When Ti2InN (R-3m) is calculated with DFT (r2SCAN) (remark: doubtful: two programs disagree under PBEsol), the Drude plasma energy (in the basal plane) is 3.241 eV, the resistivity times mean free path, ρλ (mean over directions) is 16.49 10⁻¹⁶ Ω m² and the resistivity times mean free path, ρλ (in the basal plane) is 18.46 10⁻¹⁶ Ω m².